Calculated properties

wurtzite AlN (P63mc), Sb on N's site, charge +2, spin 1, about Cs symmetry, nucleus: Sb with 4 Al at 2.44 to 2.56 Å, part of the defect and with the most spin
functional: r2SCAN on HSE06 geometries
¹²¹Sb nuclear quadrupole coupling constant: 787 MHz
Voronoi spin population of the atom: 0.851 electrons

α-cristobalite SiO2(101) with 4.9 single silanols per nm², Mn atom (in C3MnO3; bonded to 3 C, and to 2 O of the surface) of the adsorbed product of the step O-H* + Mn(MeCp)(CO)3 → O-Mn(CO)3* + MeCpH, coverage 0.61 per nm²
functional: PBEsol ΔSCF on r2SCAN+rVV10 geometries
remark: its lab check passed, but had no case like this; its calibration, in a metal, may not carry over; the product may have lower forms; less sure for a transition metal in a compound
E_B(Mn 2p3/2) (adsorbate-free surface E_vac = 0, calibrated to one experimental line): 646.82 eV

reaction Al(C2H5)(Cp)* → Al(C2H5)* + (Cp)* on Al-terminated Ni2Al3(10-11)
functional: harmonic transition-state theory on optB88-vdW//rev-vdW-DF2
remark: the same calculation in rev-vdW-DF2 missed its lab check on barriers; an adsorbate's ring lies on the surface, and has nearly left its metal; the saddle has no imaginary mode on a rigid slab
base-10 logarithm of the forward reaction rate constant in s⁻¹ at 200 °C: 12.5
base-10 logarithm of the forward reaction rate constant in s⁻¹ at 300 °C: 12.5
base-10 logarithm of the forward reaction rate constant in s⁻¹ at 400 °C: 12.5

GaP, Si on the Ga site neighboring Si on the Ga site (Si_Ga–Si_Ga), charge +1, spin 1/2, about C2v symmetry, nucleus: Ga with 4 P at 2.36 to 2.37 Å, 6.69 Å from the atom with the most spin, mean of 2 alike
functional: DD-PBE0 on HSE06 geometries
Voronoi spin population of the atom: 0.001 electrons